[r2SCAN+rVV10] ZnLa5Te4 (space group I4/m): atomic volume = 33.1 Å3/atom
[DFT-PBEsol] (103) NbTi2Sb surface (space group P4/mmm): E_vac − E_F = 4.32 eV
[GW (G0W0@r2SCAN)] chalcopyrite ZnSiAs2 (space group I-42d), start: r²SCAN: computed E_gap = 1.91 eV; vs lab value: band gap 1.74 eV
[DFT-r2SCAN] Sc6SbS5 (space group C2/m): shear elastic modulus = 55 GPa, elastic modulus (E) = 139 GPa
[r2SCAN+U] ScLiGeO4 (space group Pnma): K_0 = 104 GPa
[r2SCAN, for the best-conducting or the mean polarisation] HfSiS (space group P4/nmm) (remark: above a zero of ε1 at 1.19 eV that is too damped to count): lowest plasmon energy for the most conductive or the average polarisation = 20.39 eV
[r2SCAN, from the elastic constants] gahnite (zinc aluminate): v_L (polycrystal) = 8.82 km/s, polycrystalline shear wave velocity v_s = 4.88 km/s, Debye temperature (T_D) derived from the elastic tensor = 759 K
[DFT-HSE06] Ga2Ca5As6 (space group Pbam): computed minimum direct band gap = 0.71 eV
[Boltzmann equation in PBEsol] TiCa6O8 (space group Fm-3m), temperature: 300: average phonon thermal conductivity at 300 K from Boltzmann transport with the PBEsol functional = 7.13 W/mK, lattice thermal conductivity along the least conductive direction at 300 K (BTE, PBEsol) = 7.13 W/mK, max/min anisotropy ratio of κ_lat at 300 K from Boltzmann transport calculations using the PBEsol functional = 1.00, mean relative phonon linewidth at 300 K (BTE, PBEsol) = 2.27 %, relative contribution of phonon coherences to the lattice thermal conductivity at 300 K (BTE, PBEsol) = 7.46 %
[DFT-r2SCAN] (001) Ruddlesden-Popper Fe3Sr4O10 surface: surface energy σ = 0.63 J/m²
[DFT-r2SCAN] vanadium arsenide (space group Cmcm): ρ = 6.37 g cm⁻³, E_compound − E_competing phases = -88 meV atom⁻¹, density of states at the Fermi level = 0.29 per eV per atom; vs lab value: VAs (Pnma): density 6.28 g/cm³
[DFT-r2SCAN] Y2Sr2O5 (space group Pbam): ρ = 4.79 g cm⁻³, E_compound − E_competing phases = 115 meV atom⁻¹, crystal binding energy relative to isolated atoms = 6.26 eV per atom
[isotropic Eliashberg theory in r2SCAN] Sc5As2Se4 (space group C2/m): isotropic Eliashberg T_c = 0.0 K
[Meep, on r2SCAN with the gap of HSE06] alpha-magnesium pyrovanadate (space group P21/c): wire-grid polarizer extinction ratio at 193 nm = 33.4 dB, wire grid polarizer transmission (193 nm) = 30 %
[derived from AMSET without the carriers' screening of phonons (r2SCAN's bands fitted to HSE06's, with spin-orbit coupling), and from the phonons' Boltzmann equation (r2SCAN)] SnCa3Te4 (space group R-3m), temperature: 600, bands: hse06, carriers: holes, doping: 19: peak p-type ZT at 600 K with the lattice thermal conductivity scaled from 300 K = 0.117
[DFT-r2SCAN] FeSiB (space group Cmcm): K_0 = 164 GPa
[DFT-r2SCAN] (0001) RuTm6O12 surface (space group R-3): surface energy σ = 0.91 J/m²
[r2SCAN+rVV10] (10-10) Bi3Ba5 surface (space group P63/mcm) (remark: may be polar): surface energy σ = 0.59 J/m²
[r2SCAN+rVV10, an upper bound] AlLu3O6 (space group Cmc21): ferroelectric switching barrier = 269.1 meV atom⁻¹
[r2SCAN+U] Ta2FeBa3O9 (space group P-3m1): E_form = -3.18 eV per atom
[Meep, on r2SCAN with the gap of HSE06] BeZnSi2N4 (space group I-4): wire-grid polarizer extinction ratio at 193 nm = 8.2 dB, wire grid polarizer transmission (193 nm) = 49 %
[r2SCAN+U+rVV10] In2V2O7 (space group Fd-3m): E_form = -2.17 eV per atom
[strained cells' stresses (r2SCAN+rVV10)] SnPbS2 (space group P21/m), temperature: 600, bands: hse06, carriers: holes, doping: 19: AMSET input longitudinal modulus = 61 GPa
[DFT-r2SCAN] Ir3Ge7 (space group Im-3m): shear elastic modulus = 100 GPa, elastic modulus (E) = 249 GPa